DFT results

1. Ca4HfNb3N8 [R-3m], neutral calcium monovacancy (site 1 of 2), pure-element reservoirs, 32-atom supercell: PBEsol formation energy 3.03 eV
2. YCo2BGe [I4mm], (100) facet, 3.7 Å thick film: r2SCAN average nearest-neighbor distance 2.181 Å, slab thickness d between the centres of the outermost atoms 2.602 Å, shortest interatomic distance 1.910 Å
3. zircon-type scandium vanadate, calcium replacing vanadium, site fraction 1/8: PBEsol net μ_spin per cell 3 μB, largest local magnetic moment (spin contribution) 0.666 μB
4. SnGe3Se3Te [R3m], (11-20) facet, 4.0 Å thick film: LDA valence band maximum below the vacuum level 5.04 eV